Simulation summary

DFT-r2SCAN gives a Na-on-Ti substitution in CTi (Fm-3m) (remark: not checked against measurements) a dissolution energy of Na with elemental bulk Na and Ti as reference states of 7.85 eV.

ωB97M-V/SMD//B3LYP-D4 with no outer waters gives the aqueous conversion of [Mg(C2H3O2)(OH)(H2O)4] (octahedral, singlet, ligand bound by 1 carboxyl O) to [Mg(C2H3O2)(OH)(H2O)3] (octahedral, singlet, ligand bound by 2 carboxyl O) (balanced by liquid water; ligand, in any protonation state: acetate) (remark: not checked against measurements) a ΔG°(25 °C) of -3.0 kJ/mol.

DD-PBE0 on HSE06 geometries predicts that Ga on Al's site next to Ge on Al's site in alpha-Al2O3 (R-3c) (charge 0, spin 1/2, about C3 symmetry, nucleus: O with 3 Al at 1.83 to 1.96 Å and 1 Ge at 1.97 Å, 1.97 Å from the atom with the most spin, mean of 3 alike) (remark: this charge is never the stable one) has a ¹⁷O isotropic hyperfine coupling constant of -138 MHz, an anisotropic part b of the ¹⁷O hyperfine interaction (A∥ = a_iso + 2b) of -20.4 MHz, an eQV_zz/h at the ¹⁷O nucleus of 2.57 MHz and an atomic spin population (Voronoi partitioning) of 0.120 electrons.

harmonic transition-state theory on RPBE//rev-vdW-DF2 predicts that the reaction H2* → 2 H* on Al/Ir-terminated IrAl(110) precovered with 3.9 Al per nm² (1.02 nm² cell) has a log₁₀ of the forward rate constant kf (s⁻¹) at 200 °C of -3.2, a log₁₀ of the forward rate constant kf (s⁻¹) at 300 °C of -1.0, a log₁₀ of the forward rate constant kf (s⁻¹) at 400 °C of 0.6, a log10 kb (s⁻¹ per site, unit coverages) at 300 °C of -9.7 and a log10 γ at 300 °C, γ = reaction probability per gas-surface collision of -13.4.

ωB97M-V//ωB97X-D3(BJ) gives gaseous La(OH)(OiPr)2 (name: hydroxodiisopropoxolanthanum) (remark: not checked against measurements) an IP_vert of 9.01 eV, an ionization energy (adiabatic) of 8.14 eV, a vertical EA of 0.23 eV, an electron affinity (adiabatic) of 0.32 eV and an anion vertical electron detachment energy (VEDE) of 0.46 eV.

optB86b-vdW on r²SCAN geometries predicts that Ru migration by the vacancy mechanism in ScAl (Pm-3m) (on Al's site, paired with a vacancy of Al) (remark: not checked against measurements) has an Eb(solute–vacancy), with Eb > 0 for attraction of 0.12 eV.

DFT-r2SCAN predicts that a Zn atom (bonded to 5 O; 2.87 Å from the defect) at an O vacancy holding two H (charge 0; as two H on metals; the missing O was bonded to 3 In; nearest metals In at 2.0 Å, In at 2.3 Å, In at 2.5 Å, Zn at 2.9 Å and In at 3.4 Å) in a-In-Zn-O (cation ratio In:Zn = 5:1) (remark: such values missed their lab check; a learned potential made the glass) has a ⁶⁷Zn NMR quadrupolar coupling parameter C_Q of 16.8 MHz and a quadrupole asymmetry parameter η of 0.71.

r²SCAN+rVV10//rev-vdW-DF2 predicts that the dissociation of adsorbed CH₃OH into adsorbed CH₃O and H on Br-precovered Mo(321) (6.3 Br atoms per nm²) (1.11 nm² cell) (remark: the same calculation in rev-vdW-DF2 missed its lab check on clean surfaces' barriers) has an ETS − EIS, with the adsorbed reactant as initial state of 0.36 eV, an Ea,rev (from separately adsorbed products) of 1.83 eV and a transition-state destabilization relative to the clean surface, both energies referenced to the gas (positive = less stable) of 0.25 eV.

DFT-r2SCAN gives interstitial H in a non-crystalline In-Ga-Sn mixed oxide (In:Ga:Sn = 4:1:1 by moles of metal) (155-atom sample no. 3, Fermi level at the conduction band minimum, against ½H2) (remark: a learned potential made the glass; not checked against measurements; the trap may ionise in a larger cell; includes a lasting rearrangement of the glass) a lowest formation energy over all sites for a hydroxyl next to two trapped electrons at charge -1 of -0.01 eV.

r²SCAN with semicore states gives an O atom (bonded to 2 In and 1 Ga at 1.91 to 2.11 Å) in amorphous InGaZnO_x (In/Ga/Zn molar ratio 3/2/1) (defect-free, quenched sample 3) (remark: such values missed their lab check; a learned potential made the glass) a ¹⁷O quadrupole coupling C_Q (eQV_zz/h) of 3.44 MHz.

DFT (LDA) gives monoclinic (P21/c) HfO2 with Ba on 6.25% of the cation sites and Nb on 12.5% of the cation sites (stress-free, one quasi-random Hf26Nb4Ba2O64 cell) (remark: not checked against measurements) a pseudocubic lattice parameter, shortest axis of 5.097 Å, a length of the middle pseudocubic axis of 5.166 Å and a longest edge of the pseudocubic cell of 5.225 Å.

ωB97X-D3(BJ) gives the gas-phase conversion of TaBr₅ to Ta(CH₃CH₂O)Br₄ via protonolysis by CH₃CH₂OH with release of HBr a length of the newly formed Ta–O bond in the first product of 1.84 Å, a Mayer bond order between the newly bonded Ta and O atoms in the first product of 1.29, a Hirshfeld charge q(Ta) in the first product of 0.55 e, a r(H–Br) for the bond formed in the second product of 1.42 Å and a MBO(H–Br) for the new bond in the second product of 0.99.

PW6B95-D3(BJ)//ωB97X-D3(BJ) predicts that the product complex of the gas-phase protolysis MoCp2Cl2 + HI → MoCp2ClI + HCl (singlet) (remark: not checked against measurements) has a H(298 K) − ΣH(free reactants, 298 K) of -62.8 kJ/mol.

PBEsol ΔSCF on r²SCAN+rVV10 geometries gives a C atom (bonded to 3 H and Pt; one of 2 alike) of intact adsorbed Pt(MeCp)Me3 on bare W(110) (coverage 0.88 per nm²) (remark: not checked against measurements; partly dissociated, with a bond stretched by over 18%; at best metastable, as a reacted form is lower) a C 1s BE shift (adsorbate-free surface WF added, ref. C bonded to 3 H and Pt in MeCpPtMe3 gas) of -1.23 eV.

PBEsol + non-self-consistent spin-orbit coupling on rescaled r²SCAN geometries gives a suspended (10-10)-oriented film, 1.94 nm in thickness, of Al₃Ir (P6₃/mmc) (16 atomic layers, both faces Al-terminated, 300 K, current along [1-210]) (remark: not checked against measurements; partly reconstructed from the ideal cut) a ballistic conductance per unit width at E − EF = -0.2 eV of 11.2 G₀/nm, a ballistic conductance per unit width at E − EF = -0.1 eV of 10.2 G₀/nm, a ballistic conductance per unit width at E − EF = +0.1 eV of 8.90 G₀/nm and a ballistic conductance per unit width at E − EF = +0.2 eV of 7.81 G₀/nm.

LDA on r²SCAN+rVV10 geometries gives a freestanding (111)-oriented nonpolar Pbcn HfO₂ thin film with a thickness of 5 cation layers (indexed on a 4.9 × 5.7 × 5.2 Å cell, with 2 × (O replaced by 2 F) on each face per 48 Å² cell) (remark: not checked against measurements; the bare film is only metastable) an E_sub per substitution of 2 F for one O on the pristine slab, using HF and producing H₂O (negative when energetically favoured) of -2.576 eV.

DFT (LDA) gives antipolar orthorhombic (Pbca) Hf0.5Zr0.5O2 with Ba on 3.12% of the cation sites and compensating vacancies on 1.56% of the O sites (clamped to the polar phase's (001) plane at 0% biaxial strain, in its own lowest orientation, one quasi-random Zr16Hf15BaO63 cell) (remark: not checked against measurements) a computed energy band gap (counting any defect levels) of 3.88 eV.

RPBE//rev-vdW-DF2 predicts that the reaction Si2H6* → SiH3SiH2* + H* on Si-terminated IrSi(011) (axes b < a < c) precovered with 4.4 PF3 per nm² (1.57 nm² cell) (remark: the saddle has no imaginary mode on a rigid slab; any barrier to entering the layer is left out; the top lies below the separated reactants or products) has an apparent activation barrier, referenced to the gas-phase reactant of 0.94 eV.

LAK on r²SCAN geometries predicts that an O atom (bonded to 1 In, 1 Ga and 1 Zn; 3.42 Å from the defect) at an O vacancy with one H 2.6 Å away (charge -1; as H on metal; the missing O was bonded to 2 In and 2 Zn; the metals nearest to the vacant site are In at 1.6 Å, In at 2.0 Å, Zn at 2.2 Å, Zn at 2.3 Å and Ga at 3.4 Å) in low-density amorphous InGaZnO₄ (5.24 g/cm³) (remark: such values missed their lab check; a learned potential made the glass; metals trap two of the electrons, and in HSE06 such forms are almost never as stable as charge +1) has a ¹⁷O quadrupole coupling C_Q (eQV_zz/h) of -3.36 MHz.

DFT-r2SCAN predicts that an O atom (bonded to 3 Ga; 3.28 Å from the defect) at an O vacancy (charge +2; the missing O was bonded to 3 In and 1 Ga; nearest metals In at 2.4 Å, In at 2.5 Å, In at 2.5 Å, Ga at 2.5 Å and Ga at 3.2 Å) in amorphous InGaZnO_x (In/Ga/Zn molar ratio 1/4/1) (remark: not checked against measurements; a learned potential made the glass; includes a lasting rearrangement of the glass; without the cell's charged background, about 0.2 eV higher per unit of positive charge; with the core hole its sign may differ) has an initial-state O 1s core-level binding energy shift relative to the O average in the defect-free film of 0.47 eV and an O 1s binding energy shift in the initial-state approximation, relative to the same atom without the defect of -0.09 eV.

binary-encounter-Bethe (BEB) theory on G0W0 levels//ωB97X-D3(BJ) predicts that gaseous Si(vinyl)4 (name: tetravinylsilane) (remark: not checked against measurements) has a total ionization cross section at an incident electron energy of 70 eV of 24.6 Å², a total ionization cross section at an incident electron energy of 100 eV of 23.6 Å², a total ionization cross section at an incident electron energy of 200 eV of 18.3 Å², a total ionization cross section at an incident electron energy of 500 eV of 10.5 Å² and a total ionization cross section at an incident electron energy of 1000 eV of 6.33 Å².

DFT-HSE06 gives C interstitial near the interface of SiO₂ on both c-plane faces of 4H-SiC (model no. 3) (0.6 Å into the amorphous SiO2 from interface 2, the C face, (000-1), of 4H-SiC against SiO2, bonded to 1 C + 1 O at charge +2, bonded to 1 C + 1 H + 2 Si at charge -2) (remark: one site in one model; one charge is only metastable; includes a wider rearrangement of the stack; the defect moves or rebonds away from this site; this method missed its lab check) a -1/-2 trap level above the valence band edge of 4H-SiC of 3.29 eV, a (-1/-2) level below EC of 4H-SiC of -0.15 eV, a (-1/-2) charge transition level above the VBM of amorphous SiO₂ of 5.90 eV and a CTL (-1/-2) depth below the a-SiO₂ CBM of 1.57 eV.

DFT-r2SCAN predicts that cleavage through a sheet of Ta on Rh sites in the (111) plane of Rh (Fm-3m) (4.0 Ta per nm² or 1 per 4 primitive cells of the plane, neutral cell, cut between atomic planes 2.19 Å apart) (remark: not checked against measurements; r2SCAN probably overstates the clean faces' magnetism) has a change in rigid work of separation per Ta atom relative to the pure crystal of 0.59 eV, a σ_max of the rigid traction–separation curve of 36.2 GPa and a relative change in cohesive strength (peak traction) vs. the pure crystal of 4.8 %.

rev-vdW-DF2//r²SCAN+rVV10 predicts that the reaction NH3(g) → N(surface) + 3/2 H2(g) on initially clean NiSi(010) (Pnma setting, b the shortest axis) after adsorption of 14.2 N/nm² (1.13 nm² cell) (remark: not checked against measurements; a rebuilt layer, which a real surface needn't reach; the starting surface has a lower form) has a ΔEr averaged over coverage from 0 to this value of 0.04 eV.